We ran r²SCAN+rVV10 on a loss peak (mostly the O-H stretch of OH bonded to Si) in the infrared difference spectrum (after less before, reacting groups only, field normal to the surface, 20 cm-1 line width) of the step O-H* + SiH3(NiPr2) → O-SiH3* + HNiPr2 on α-cristobalite SiO<sub>2</sub>(101) surface with 4.9 single silanol groups per nm² (in-plane cell area of 1.6 nm²) (remark: such values missed their lab check in r2SCAN+rVV10; the product may have lower forms) and found that its band position (harmonic approximation) is 3773 cm-1.
When the phosphorus–phosphorus complex (P<sub>Si</sub>–P<sub>Si</sub>) in β-Si<sub>3</sub>N<sub>4</sub> in P6<sub>3</sub>/m (charge -2, C1 symmetry, local vibrational mode: the highest of 4 found about its light atoms, mainly a stretch of N-P) is calculated with r2SCAN (remark: further local modes may be missing), the harmonic wavenumber ν̃ is 1295 cm-1 and the harmonic frequency ω with nitrogen-15 substituted for one nitrogen-14 atom at a distance of 1.53 Å from the defect's phosphorus is 1262 cm-1.
When the carbon–platinum complex (C<sub>Si</sub>–Pt<sub>Si</sub>) in Si (charge 0, C3v symmetry, local vibrational mode: the highest of 2, 2-fold degenerate) is calculated with PBEsol at r²SCAN's lattice, the harmonic frequency calculated in the 64-atom host supercell with one k-point is 681 cm-1.
When the band of the bend of OH bonded to two Al (mixed with the bend of OH bonded to two Al and Hf; the 2nd highest in wavenumber of 4 such; 2 modes per cell) at the reacting site after the step O-H* + O-HfCl3* → (O)2HfCl2* + HCl (earlier: HfCl4 binds at O-H and loses Cl as HCl) on hydroxylated α-Al<sub>2</sub>O<sub>3</sub>(0001) slab bearing 15.3 bridging OH per square nanometer of surface (in-plane cell area of 1.4 nm²) is calculated with r²SCAN+rVV10 (remark: such values missed their lab check in r2SCAN+rVV10; the product may have lower forms), the intensity-weighted average harmonic wavenumber is 934 cm-1 and the harmonic frequency of the deuterated isotopologue (D replacing H) is 721 cm-1.
We ran HSE06 at r²SCAN's lattice on the oxygen–oxygen complex (O<sub>i</sub>–O<sub>i</sub>) in monoclinic HfO<sub>2</sub> (charge +1, at a 3-fold site of O, C1 symmetry, local vibrational mode: the 2nd highest of 2) (remark: its lab check passed, but had no case like this) and found that its harmonic wavenumber ν̃ is 1000 cm-1.
When gaseous RhOBr2⁻ (triplet, anion of: dibromooxorhodium) is calculated with ωB97X-D3(BJ), the harmonic normal-mode frequency no. 1 of 6 counted from the lowest is 65 cm-1, the harmonic normal-mode frequency no. 2 of 6 counted from the lowest is 97 cm-1, the harmonic normal-mode frequency no. 3 of 6 counted from the lowest is 108 cm-1, the harmonic normal-mode frequency no. 4 of 6 counted from the lowest is 190 cm-1, the harmonic normal-mode frequency no. 5 of 6 counted from the lowest is 260 cm-1 and the harmonic normal-mode frequency no. 6 of 6 counted from the lowest is 974 cm-1.
When the manganese–hydrogen complex (Mn<sub>Ga</sub>–H<sub>i</sub>) in GaN (charge 0, C3v symmetry, local vibrational mode: the highest of 3, mainly a stretch of N-H) is calculated with PBEsol at r²SCAN's lattice, the harmonic wavenumber ν̃ is 3220 cm-1.
When the hafnium–oxygen complex (Hf<sub>Zr</sub>–O<sub>i</sub>) in baddeleyite (ZrO<sub>2</sub>) (charge +2, C1 symmetry, local vibrational mode: the only one) is calculated with r2SCAN (remark: its lab check passed, but had no case like this; may lie within the host's longitudinal optical band), the harmonic wavenumber ν̃ is 839 cm-1 and the ω<sub>harm</sub> (¹⁶O→¹⁸O at defect O) is 816 cm-1.
When the oxygen–sulfur complex (O<sub>C</sub>–S<sub>C</sub>) in 4H-SiC in P6<sub>3</sub>mc (4H polytype, charge +2, C1 symmetry, local vibrational mode: the only one, in a phonon gap) is calculated with HSE06 at r²SCAN's lattice (remark: its lab check passed, but had no case like this), the harmonic wavenumber ν̃ is 661 cm-1.
We ran HSE06 at r²SCAN's lattice on the nitrogen–vacancy complex (N<sub>O</sub>–V<sub>La</sub>) in rhombohedral LaAlO<sub>3</sub> (charge +2, C1 symmetry, local vibrational mode: the highest of 3 found about its light atoms) (remark: its lab check passed, but had no case like this; the structure may be metastable in r2SCAN; further local modes may be missing) and found that its harmonic wavenumber ν̃ is 1342 cm-1.
We ran rev-vdW-DF2 on the band of the Si-H stretch of SiH bonded to three Ge (one mode per cell) at the reacting site before the step Si-H* + HfCl4 → Si-HfCl3* + HCl on Si<sub>0.5</sub>Ge<sub>0.5</sub>(100)-(2×1):H (one H bonded to each dimer atom) (in-plane cell area of 1.2 nm²) (remark: one random arrangement of the alloy) and found that its band position (harmonic approximation) is 2081 cm-1.
When the band of the O-H stretch of OH bonded to three In (one mode per cell) at the reacting site before the step O-H* + MoO2Cl2 → O-MoO2Cl* + HCl on hydroxyl-terminated bixbyite In<sub>2</sub>O<sub>3</sub>(111) with 3.4 bridging OH groups per square nanometer (in-plane cell area of 1.8 nm²) is calculated with r²SCAN+rVV10 (remark: such values missed their lab check in r2SCAN+rVV10), the band position (harmonic approximation) is 3783 cm-1, the ν<sub>anh</sub> (Morse estimate) is 3597 cm-1 and the harmonic frequency of the deuterated isotopologue (D replacing H) is 2754 cm-1.
When gaseous LuH3 (name: lutetium trihydride) is calculated with ωB97X-D3(BJ), the harmonic normal-mode frequency no. 1 of 6 counted from the lowest is 149 cm-1, the harmonic normal-mode frequency no. 2 of 6 counted from the lowest is 567 cm-1, the harmonic normal-mode frequency no. 3 of 6 counted from the lowest is 567 cm-1, the harmonic normal-mode frequency no. 4 of 6 counted from the lowest is 1507 cm-1, the harmonic normal-mode frequency no. 5 of 6 counted from the lowest is 1508 cm-1 and the harmonic normal-mode frequency no. 6 of 6 counted from the lowest is 1578 cm-1.